At the DFT (PBEsol) level, Ba₂FeH₆ (Fm3̄m, no. 225) shows an Im(ñ) at 193 nm of 1.297 and a n_e − n_o of 0.000.

According to r2SCAN meta-GGA, Zr₃MoRu₂Si₃ (Amm2, no. 38) (-1.5% uniaxial strain along [001], other dimensions held) (remark: doubtful: the average over energy may be far from the value at the Fermi level itself, and can even change the other way) has a N(E) within ~0.2 eV of E_F of 0.324 states/eV per atom.

At the r2SCAN+rVV10 level, ScAuTe₂ (R3̄m, no. 166) shows a N(E) within ~0.2 eV of E_F of 0.088 states/eV per atom.

According to rVV10, C₇H₄Br₂O (P2₁/m, no. 11) (-1.5% biaxial strain in the (010) plane) has a hole effective mass (harmonic mean over directions) of 1.191 mₑ, a ΔE vs. the undeformed cell of 0.730 meV atom⁻¹ and a half-trace of the in-plane stress tensor (compression negative) of -0.634 GPa.

According to DFT (PBEsol), Mo₄Al (I4/m, no. 87) has a formation energy from the elements of -0.1 eV atom⁻¹.

According to r2SCAN meta-GGA, AgNa2Cl3 (P-3m1) (remark: doubtful) has a hole effective mass (harmonic mean over directions) of 2.048 mₑ.

At the DFT (PBEsol) level, MnSbS₂Br (C2/m, no. 12) (-3% biaxial strain in the (001) plane) shows a maximum site-projected spin moment of 4.301 Bohr magnetons, a ΔE vs. the undeformed cell of 12.74 meV atom⁻¹ and a half-trace of the in-plane stress tensor (compression negative) of -3.144 GPa.

At the LAK level, LaPtBiO (P4/nmm, no. 129) shows a N(E) within ~0.2 eV of E_F of 0.412 states/eV per atom.

According to PET-OMat-S (machine-learned potential), NbRuCoPt (Pmmm, no. 47) has a Voigt–Reuss–Hill shear modulus of 137.2 GPa, a Young's modulus (Voigt–Reuss–Hill average) of 343.3 GPa, a Voigt-Reuss-Hill Poisson ratio ν_VRH of 0.252, a speed of sound (longitudinal, polycrystalline) of 5.642 km s⁻¹, a speed of sound (shear waves, polycrystal) of 3.251 km s⁻¹ and an elastic Debye temperature θ_D of 442.4 K.

At the r2SCAN meta-GGA level, PtN2 (Pa-3) (+1.5% uniaxial strain along [001], other dimensions held) shows a ΔE vs. the undeformed cell of 4.769 meV atom⁻¹ and a uniaxial stress (tension positive) of 10.63 GPa.

At the HSE06 hybrid DFT level, BaSrMgS2I2 (I4mm) shows a mean atomic volume of 31 Å³ per atom.

At the rVV10 level, C₁₂H₁₂S₄ (P2₁/c, no. 14) (at 4 GPa) (remark: without LO-TO splitting) shows a highest-frequency Γ mode without LO–TO splitting of 3056 cm-1.